DFT results

4H-SiC (space group P63mc), N on C's site next to O on C's site, on the hexagonal site of C and the quasi-cubic site of C, net spin 1 μB at charge 0 and 0 μB at charge -1, in a metastable form at charge 0 / DFT (r2SCAN) (remark: one charge is never the lowest (negative U); it has rearranged away from the named sites; one vibration describes it poorly; from an extrapolated curve; such barriers missed their lab check, and real ones can be far lower) / nonradiative electron capture barrier in the Marcus approximation, charge state 0 before capture 0.11 eV / Eb (Marcus), hole capture, q = -1 0.65 eV
diamond cubic Si (space group Fd-3m), Sb on Si's site next to interstitial C, net spin 0 μB at charge +1 and 1 μB at charge 0 / hybrid DFT (HSE06) (remark: such barriers missed their lab check, and real ones can be far lower) / Eb (Marcus), hole capture, q = 0 0.47 eV
monoclinic zirconium oxide, Au substituting for Zr (Au_Zr), total spin moment of 1 μB in the -4 charge state and 0 μB in the -5 charge state / hybrid DFT (HSE06) (remark: it has rearranged away from the named sites; one charge is never the lowest (negative U); an unsure charge correction; the host also self-traps holes; such barriers missed their lab check, and real ones can be far lower) / Eb (Marcus), hole capture, q = -5 1.39 eV
β-gallia, Cd substituting for Ga (Cd_Ga), on Ga bonded to 6 O at 2.00 Å on average, magnetization 2 μB per cell at charge +1 and 1 μB per cell at charge 0 / DD-r2SCAN (remark: such barriers missed their lab check, and real ones can be far lower) / nonradiative electron capture barrier in the Marcus approximation, charge state +1 before capture 2.24 eV
alpha-quartz silicon dioxide (space group #154), F–vacancy defect pair (F_O–V_O), net magnetization 0 μB (q = +3), 1 μB (q = +2), metastable geometry for q = +3 / DFT (r2SCAN) (remark: one charge is never the lowest (negative U); the pair isn't bound at some charges; an unsure charge correction; other motions may carry the capture; the carrier changes its orbital on the way; one vibration describes it poorly; from an extrapolated curve; such barriers missed their lab check, and real ones can be far lower) / nonradiative electron capture barrier in the Marcus approximation, charge state +3 before capture 1.43 eV
zinc-blende indium(III) phosphide, Ta substituting for In (Ta_In), total spin moment of 0 μB in the +2 charge state and 1 μB in the +1 charge state / DD-r2SCAN (remark: the carrier changes its orbital on the way; such barriers missed their lab check, and real ones can be far lower) / nonradiative electron capture barrier in the Marcus approximation, charge state +2 before capture 0.97 eV / height of the crossing point above the initial-state minimum in the configuration coordinate diagram, hole capture at q = +1 0.32 eV / Eb (Marcus), hole capture, q = +1 0.31 eV
tetragonal SrTiO3 (space group I4/mcm), vacancy of Ti, net spin 1 μB at charge -3 and 0 μB at charge -4 / DFT (r2SCAN) (remark: one charge is never the lowest (negative U); one charge would lose its carrier to a band; depends on the cell's size; may include a distortion of the host itself; from an extrapolated curve; such barriers missed their lab check, and real ones can be far lower) / nonradiative electron capture barrier in the Marcus approximation, charge state -3 before capture 0.18 eV / height of the crossing point above the initial-state minimum in the configuration coordinate diagram, hole capture at q = -4 0.34 eV / Eb (Marcus), hole capture, q = -4 0.36 eV
bixbyite indium sesquioxide, Os substituting for In (Os_In), In site, CN = 6 (O), d_avg = 2.19 Å, M = 2 μB (q = +3), 3 μB (q = +2), metastable at q = +2 / DFT (r2SCAN) (remark: such barriers missed their lab check, and real ones can be far lower) / nonradiative electron capture barrier in the Marcus approximation, charge state +3 before capture 0.03 eV